Simulation summary

## unsupported (101) nanosheet comprising 5 cationic layers of orthorhombic Pca21-HfO2, polar axis c, bare
r2SCAN+rVV10 results
remark: not checked against measurements; includes the effect of the field from its faces' net charge; it may have no barrier to the lower form; only metastable
excess normal force per unit width per face along the 5.01 Å cell edge (positive in tension): -1.83 N/m
excess stress per surface transverse to the 5.01 Å cell edge (positive values tensile): 4.13 N/m
magnitude of the excess stress σxy per face (x along the 5.01 Å cell edge): 0.05 N/m